DFT results

formula & space group & case & method & vacancy-induced change in total magnetic moment [μB] \\
\hline
Ca2AgZn3 & Cm & neutral Zn vacancy & r²SCAN+rVV10 & 0.00 \\
orthorhombic Fe$_2$Co$_3$Si & Cmmm & $\mathrm{V_{Co}}$ (q = 0) & r2SCAN & -2 \\
hexagonal LiTa$_2$N$_3$ & P6$_3$/mcm & $\mathrm{V_{N}}$ (q = 0) & r2SCAN & 0.00 \\
BiNiVO₅ & P1̄, triclinic & neutral Ni vacancy (Vac_Ni) & r²SCAN+U & 2.81 \\